First-principles data

formula & space group & case & method & remark & solute-vacancy binding energy (positive if they attract) [eV] \\
\hline
WC & P-6m2 & V migration by the vacancy mechanism, on W's site, paired with a vacancy of W & RPBE on r²SCAN geometries & not checked against measurements & 0.16 \\